First-principles data

With r2SCAN meta-GGA, we obtain for Zn replacing Si in alpha-quartz silicon(IV) oxide (net charge -2 e) a Bader charge of O (mean over 4 atoms 1.9 Å from the defect's centre) of -1.52 e, a Bader charge of Si (mean over 4 atoms 3.1 Å from the defect's centre) of 3.23 e, a Bader charge of O (mean over 5 atoms 3.5 Å from the defect's centre) of -1.63 e, a Bader charge of O (one atom 3.6 Å from the defect's centre) of -1.63 e and a Bader charge of O (one atom 4.0 Å from the defect's centre) of -1.63 e.

Calculations on the reaction GeH4(g) → GeH3* + H* (dissociative adsorption) at two bonded surface atoms (bare Si and bare Si) on Si(110) surface with all other surface sites capped by H (periodic surface cell, 1.25 nm²) with transition-state theory on rev-vdW-DF2//r²SCAN+rVV10 (remark: r2SCAN+rVV10 missed its lab check on barriers) yield a log10 of the rate of crossing the barrier in s⁻¹ (from the gas at 1 Torr, per free site, 400 °C) of 1.4, a log10 of the rate of crossing the barrier in s⁻¹ (from the gas at 1 Torr, per free site, 600 °C) of 1.8, a log10 of the rate of crossing the barrier in s⁻¹ (from the gas at 1 Torr, per free site, 800 °C) of 2.0, a log10 of the rate of crossing the barrier in s⁻¹ (from the gas at 1 Torr, per free site, 1000 °C) of 2.2, a log10 of the rate constant of crossing the barrier in s⁻¹ (from the adsorbed state, 400 °C) of 8.8 and a log10 of the rate constant of crossing the barrier in s⁻¹ (from the adsorbed state, 600 °C) of 9.5.

Calculations on Mo adatom on free-standing O-doped 1H-WSe2 monolayer (one upper-face Se replaced by O) (at the saddle point for penetration through the sheet) with r²SCAN+rVV10 yield a deformation energy of the sheet of 2.72 eV.

With HSE06+rVV10 on r²SCAN+rVV10 geometries, we obtain for single Ir atom on free-standing monolayer 1H-WSe2 with a V_WSe3 vacancy complex (one W and three neighbouring Se, cut from the upper face) (remark: the same calculation in r2SCAN+rVV10 missed its lab check) a binding energy (at its deepest site, against the free atom, positive if bound) of 7.79 eV, an energy relative to the free atom (at the transition state for passing through) of -7.56 eV, an energy relative to an adatom on the pristine sheet (at its deepest site) of -5.28 eV and an energy relative to an adatom on the pristine sheet (at the transition state for passing through) of -5.06 eV.